When the (100) surface of TiNbO4 in Imm2 (5.9 Å film) is calculated with MACE-MPA-0 (machine-learned potential), the surface formation energy is 0.28 J m-2.

When MoReS4 in Pm is calculated with r2SCAN+D3(BJ), the ΔEf is -0.73 eV/atom.